LaAuAl (P-6m2, #187) by optB88-vdW → formation energy -0.7 eV/atom